First-principles data

Q: What does rev-vdW-DF2 give for adsorbed HCOOH → adsorbed COOH + adsorbed H on Ru(10-15) bearing 1.2 adsorbed chd per nm² (1.69 nm² cell, chd: 1,3-cyclohexadiene) (remark: this method missed its lab check on clean surfaces' barriers; any barrier to entering the layer is left out; the saddle is mainly another motion than the bond's breaking)?
A: The energy of the transition state relative to the gas-phase reactant is -0.96 eV.